Simulation summary

With MS2, we obtain for ZrTe (space group F-43m) (remark: doubtful: it includes the strain energy of another functional's geometry) a ΔE relative to I41md of 972.8 meV per atom.